First-principles data

| Formula | Space group | System | Theory | Remark | Result |
|---|---|---|---|---|---|
| adsorbate-free Mo(110) | - | Ru atom (bonded to 7 C, and to Mo of the surface) of intact adsorbed tricarbonyl(2,3-dimethylbutadiene)ruthenium, coverage 0.89 per nm² | r²SCAN on r²SCAN+rVV10 geometries | at best metastable, as a reacted form is lower | Ru Bader charge (ground state) 0.60 e; Bader charge on Ru in the core-hole state, including the charge of the hole 0.22 e; adsorbate Bader electron gain in the core-hole state (overstates charge transfer) 0.93 |
| ruthenium monoaluminide | Pm-3m | (110) surface | optB88-vdW//rev-vdW-DF2 | not checked against measurements | work function φ 4.93 eV |
| MoSi2(110) surface step HCO(a) → CH(a) + O(a) (tetragonal phase, Mo/Si-terminated) | - | - | rev-vdW-DF2 | - | d(C–O) at the transition state for the bond being cleaved 1.97 Å; magnitude of the TS imaginary frequency with the slab atoms held fixed 347 1/cm; Bader charge on the adsorbate in the transition state (net) -2.17 e; ZPE correction to Ea,fwd -0.07 eV |
| amorphous In-Ga mixed oxide with a molar In-to-Ga ratio of 1:5 | - | Ga atom (with a share of the trapped electrons; neighbours O at 1.84, 1.90 and 1.94 Å; nearest metal Ga at 2.55 Å; 4.61 Å from the defect) at an O vacancy holding one H (charge -1; as H on metal; the missing O was bonded to 3 Ga; nearest metals Ga at 2.1 Å, Ga at 2.2 Å, Ga at 2.3 Å, Ga at 3.1 Å and Ga at 3.7 Å) | LAK on r²SCAN geometries | such values missed their lab check; a learned potential made the glass; metals trap two of the electrons, and in HSE06 such forms are almost never as stable as charge +1; includes a lasting rearrangement of the glass; the sign means little, as η is near 1 | ⁷¹Ga quadrupolar coupling constant C_Q -18.4 MHz; EFG tensor asymmetry 0.95 |
| aqueous-phase Si-N cleavage by HF + H3PO4 in Si(NH2)3-NHSiH3 (SiN cluster model) | - | 3 further explicit waters, etchant at 1 mol/L, its parts already together, associative path | PBE0-D3(BJ)/SMD//B3LYP-D4 | this method missed its lab check | Gibbs energy change ΔG for forming the prereaction complex from the separated reactants at 25 °C -24.3 kJ/mol; Gibbs energy change from the separated reactants to the first intermediate (adduct) at 25 °C -86.0 kJ/mol; second-intermediate free energy referenced to the free reactants (adduct, 25 °C) -79.2 kJ/mol; free energy of the Si–O bond-forming transition state TS3 relative to the isolated reactants at 25 °C -51.0 kJ/mol; relative Gibbs energy of intermediate 3 (adduct, 25 °C, separated reactants = 0) -92.6 kJ/mol; ΔG of adduct intermediate IM4 with respect to the separate reactants at 25 °C -126.1 kJ/mol |
| monoclinic (P21/c) ZrO2 with Se on 1.56% of the anion sites | - | stress-free, Zr32O63Se cell | r²SCAN+rVV10 | - | average low-frequency dielectric constant at constant strain 20.8; lowest principal static dielectric constant at constant strain 17.0; median principal value of the static relative permittivity tensor, constant strain 21.7; maximum principal value of the clamped static dielectric tensor (constant strain) 23.8 |
| NH2/NH-terminated β-Si3N4(0001) with 6.0 NH2 nm⁻² and 6.0 NH nm⁻² | - | C atom (in C9H24HfN3; bonded to 2 H, N and C; one of 3 alike) of the adsorbed product of the step N-H* + Hf(NEtMe)4 → N-Hf(NEtMe)3* + HNEtMe, coverage 0.67 per nm² | r²SCAN ΔSCF on r²SCAN+rVV10 geometries | not checked against measurements; the product may have lower forms | EB(C 1s) − EB(C 1s of C bonded to 2 H, N and C in gas-phase Hf(NEtMe)4) -1.39 eV; initial-state part of the C 1s shift (relative to C bonded to 2 H, N and C in gaseous Hf(NEtMe)4) -0.55 eV; final-state (screening) part of the C 1s shift (relative to C bonded to 2 H, N and C in gaseous Hf(NEtMe)4) -0.84 eV |
| amorphous Ga-Zn mixed oxide with a molar Ga-to-Zn ratio of 2:1 | - | O atom (bonded to 4 Ga at 1.89 to 2.18 Å), defect-free, quenched sample 2 | r2SCAN meta-GGA | such values missed their lab check; a learned potential made the glass | electric quadrupole coupling constant C_Q of the O-17 nucleus 3.41 MHz; EFG tensor asymmetry 0.52 |